Computed values

Compound & Symmetry & System & Method & Remark & Result & observed \\
\hline
Bi$_2$Pd$_2$TiCa(110) & I$\bar{4}$2d & - & r2SCAN & - & γ$_{surf}$ 1.02 J/m2 & - \\
PbBa$_3$S$_4$ & Pm$\bar{3}$m & - & r2SCAN+rVV10 & - & ΔH$_f$ -1.99 eV per atom & - \\
ZnCdSi$_2$As$_4$ & I$\bar{4}$ & - & HSE06 & - & computed band gap 1.77 eV & - \\
Pd$_8$Ni$_4$La & I4/mmm & - & r2SCAN & - & mass density 10.41 g/cm^3; ΔE vs. competing phases 27 meV per atom; atomisation energy per atom 4.50 eV per atom; N(E$_F$) 0.71 per eV per atom & - \\
Rh$_2$CoCu$_3$O$_6$ & P$\bar{3}$m1 & - & r2SCAN+U & - & V/N 11.1 Å³ per atom & - \\
SnNaP & P6$_3$mc & temperature: 300 & Boltzmann equation in PET-MAD, on a structure that the potential relaxed and DFT didn't & - & κ$_C$/(κ$_P$ + κ$_C$) at 300 K (phonon BTE, ML potential) 1.00 %; τ$_{4ph}$⁻¹/τ$_{tot}$⁻¹ for heat-carrying phonons at T = 300 K (machine-learned potential, Boltzmann equation) 17.0 %; cutoff MFP giving half of the total lattice thermal conductivity at 300 K by the BTE with a machine-learned force field 30.9 nm; a-axis lattice thermal conductivity at 300 K (BTE, machine-learned potential) 6.80 W/mK; lattice thermal conductivity κ$_b$ at 300 K from BTE calculations with an ML potential 6.80 W/mK; c-axis lattice thermal conductivity at 300 K from the Boltzmann transport equation with a machine-learned potential 2.19 W/mK & - \\
Pd$_3$NiO$_8$ & P4$_3$32 & - & r2SCAN & - & incompressibility 98 GPa & - \\
Zn2SiS2 & Imm2 & - & r2SCAN & - & V/N 19.8 Å³ per atom & - \\
SrNaCl$_4$ & I4$_1$/amd & - & r2SCAN & - & V/N 27.0 Å³ per atom & - \\
BiY$_2$Te$_2$ & P4/nmm & - & r2SCAN+rVV10 & - & mass density 7.15 g/cm^3; ΔE vs. competing phases 62 meV per atom; atomisation energy per atom 4.62 eV per atom; N(E$_F$) 0.30 per eV per atom & - \\
In$_4$AsP$_3$ & P6$_3$mc & - & r2SCAN+rVV10 & - & incompressibility 68 GPa & - \\
InZnCdSbTe$_2$ & Pmn2$_1$ & - & r2SCAN+rVV10 & - & incompressibility 46 GPa & - \\
In$_3$AgTe$_5$ & R3 & - & HSE06 & - & computed min. direct gap 1.74 eV; computed band gap in the presence of spin-orbit coupling 1.48 eV & Ag0.5In1.5Te2.5 (alloy): smallest direct gap = 0.97 eV (298 K), band gap = 0.9 eV (298 K, indirect) \\
Mg$_6$Rb$_2$O$_7$ & P4$_2$/mnm & - & HSE06 & - & V/N 14.8 Å³ per atom & - \\
SnPtO$_4$ & I4/m & - & r2SCAN & - & elastic shear modulus 19 GPa; Young modulus 52 GPa & - \\
SnBi$_3$Ba$_4$O$_{12}$ & R$\bar{3}$ & - & r2SCAN & - & mass density 7.72 g/cm^3; atomisation energy per atom 4.71 eV per atom; N(E$_F$) 0.138 per eV per atom & - \\
GeTe$_2$ & I$\bar{4}$2d & temperature: 300 & HSE06 & - & BTE-predicted c-direction phonon thermal conductivity κ$_{ph}$ at 300 K in HSE06 1.64 W/mK & - \\
hexagonal Y2O2S & P-3m1 & temperature: 300, grain: 20 & r2SCAN & - & r2SCAN-BTE phonon thermal conductivity at 300 K, maximised over all directions 17.51 W/mK; mean κ$_{lat}$ at 300 K with no phonon–isotope scattering (r2SCAN phonon BTE) 15.91 W/mK; 4-phonon to total scattering rate ratio for heat-carrying modes (phonon BTE, r2SCAN, 300 K) 3.5 %; phonon mean free path at which the normalized cumulative κ$_L$ reaches 0.5 (BTE with r2SCAN, T = 300 K) 57.4 nm; κ$_L$ along a at 300 K (BTE, r2SCAN) 17.51 W/mK; b-axis κ$_l$ at T = 300 K obtained by solving the BTE with the r²SCAN functional 17.51 W/mK & - \\
cubic NbC & - & - & G₀W₀@r2SCAN & - & G0W0 electron lifetime at 2 eV 7.8 fs; hot-electron inelastic mean free path at 2 eV calculated with G0W0 4.6 nm; hot-electron inelastic mean free path at 5 eV calculated with G0W0 2.4 nm; τ$_h$ at 2 eV (G₀W₀) 13.3 fs; inelastic scattering length of holes at 2 eV in the G0W0 approximation 9.1 nm & - \\
Al$_4$Ir$_3$Os & R$\bar{3}$m & - & Ziman's formula (on r2SCAN's electron-phonon coupling, with PBEsol's spin-orbit correction) & - & d ln ρ$_e$-ph/dT at T = 300 K (r2SCAN, SOC-corrected where applicable) 0.402 % per K & - \\
SnAl$_4$Ga$_2$LiAs$_7$ & P3m1 & - & r2SCAN & - & mass density 4.31 g/cm^3; ΔE vs. competing phases 12 meV per atom; atomisation energy per atom 3.53 eV per atom & - \\
AuAg$_6$Li & Fm$\bar{3}$m & - & r2SCAN & - & mass density 10.39 g/cm^3; atomisation energy per atom 2.86 eV per atom; N(E$_F$) 0.25 per eV per atom & - \\
Au$_2$Pd$_7$Y$_3$ & I4/mmm & - & r2SCAN & - & V/N 17.6 Å³ per atom & - \\
Sc$_3$Te$_2$Se & I4/mmm & - & r2SCAN+rVV10 & - & incompressibility 70 GPa & - \\
Pt$_2$ZnCu$_5$O$_8$ & Cmmm & - & r2SCAN+U & - & magnetic moment per atom 0.00 μB/atom & - \\
ZnAlAsSe & Pmm2 & - & HSE06 with spin-orbit coupling where it matters, averaged at 300 K, over all directions & - & average effective mass of holes with the HSE06 hybrid functional 0.38 mₑ & - \\
Cd$_2$Sc$_2$O & P4/nmm & - & r2SCAN+rVV10 & the magnetic order is undecided & magnetic moment per atom 0.05 μB/atom & - \\
Gd2TiNbO6N & Imma & - & a learned potential, on a structure that the potential relaxed and DFT didn't & - & MLIP-relaxed volume (no DFT relaxation) 12.25 Å³ per atom; formation energy from a machine-learning potential on its own relaxed structure without DFT relaxation -3.159 eV per atom; MLIP energy above competing phases (MLIP-relaxed structure, no DFT relaxation) 71 meV per atom & - \\
InAsS3 & Pnma & (001) surface & r2SCAN+rVV10 & - & ionisation energy 6.25 eV & - \\
ScOsGe & P-62m & (20-21) surface & r2SCAN & - & γ$_{surf}$ 2.02 J/m2 & - \\
SrBa$_4$O$_4$ & R$\bar{3}$m & - & r2SCAN & - & 555 nm reflectivity contrast between light polarizations 17 points & - \\
Cs4Hg3ZnGa4Te12 & C2/c & - & r2SCAN+rVV10 & - & computed band gap 1.37 eV & - \\